Crystal  Symmetry  Case  Functional  Result
IrAlO4  I41md  -2% uniaxial strain parallel to [110]  r²SCAN  V/N 9.7 Å^3/atom
SnGe  P63mc  -  LDA  bulk elastic modulus 56 GPa
TiPtNi2Ge2  P4mm  -  HISS  V/N 13.5 Å^3/atom
KNaMnCl6  P312  -  HSE06  maximum spin magnetic moment on a single atom 3.236 μB